First-principles data

formula & case & functional & remark & log10 of the reaction probability per collision from the gas (300 °C, if the layer doesn't block it) \\
\hline
reaction Ru(CH2CHCHCH2)(PhEt)* → Ru(PhEt)* + CH2CHCHCH2* on Ru(0001) precovered with 3.8 NH per nm² & 1.59 nm² cell, PhEt: ethylbenzene & harmonic transition-state theory on r²SCAN+rVV10//rev-vdW-DF2 & the same calculation in rev-vdW-DF2 missed its lab check on clean surfaces' barriers; the barrier may be far too high, as the path may not begin at the reactant's lowest pose; DFT didn't follow the whole path; may be too fast, as any rise to the separated fragments isn't counted & 0.0 \\
surface reaction Ir(CH₂CHCH₂)(CO)₃(ads) → Ir(CO)₃(ads) + CH₂CHCH₂(ads) on CO-covered Ir(111) (5.6 CO per nm²) & surface cell area 1.61 nm² & harmonic transition-state theory on rev-vdW-DF2 & this method missed its lab check on clean surfaces' barriers; the barrier may be far too high, as the path may not begin at the reactant's lowest pose; may be too fast, as any rise to the separated fragments isn't counted & 0.0 \\
reaction Rh(Me-amd)(CO)2* → Rh(CO)2* + Me-amd* on Rh(111) precovered with 7.6 CO per nm² & 1.57 nm² cell, Me-amd: N,N'-dimethylacetamidinate & harmonic transition-state theory on RPBE//rev-vdW-DF2 & any barrier to entering the layer is left out; may be too fast, as any rise to the separated fragments isn't counted & -22.9 \\